Simulation summary

* YThMo2N6 [Imm2]: DFT (r2SCAN) density ρ 8.17 g/cm³, energy relative to competing phases 63 meV/atom, cohesive energy 6.13 eV atom⁻¹, DOS at E<sub>F</sub> 0.17 per eV per atom
* Sr2BiO3I [P21/m]: hybrid DFT (HSE06) theoretical VBM–CBM gap 4.25 eV